rhombohedral AlGeSe [R-3m]; r2SCAN+rVV10; net magnetic moment: 0.00 μB/atom
trigonal SrTiTeO₆ [P312]; r²SCAN; net magnetic moment: 0.00 μB/atom
ErAsTe [Pnma]; rev-vdW-DF2 (remark: 4f moments left out); net magnetic moment: 0.00 μB/atom
orthorhombic ruthenium tetracarbonyl [Ibam]; r2SCAN+rVV10; net magnetic moment: 0.00 μB/atom